DFT results

Task: estimate the HSE result for Sb on the Si site of a Si dangling bond with back bonds to two C and one N, near the interface of nitrided SiO2 on (11-20) 4H-SiC (0.7 Å from interface 2, 4H-SiC side) (remark: one site in one model).
Answer: integrated spin density in charge state -1 1 μ_B, nearest-neighbor distance of the Sb atom, to N, charge state -1 2.119 angstrom, IAO atomic charge of Sb for the defect in charge state -1 0.66 e and Hirshfeld spin moment of the Sb atom carrying the most spin, charge state -1 0.44 μ_B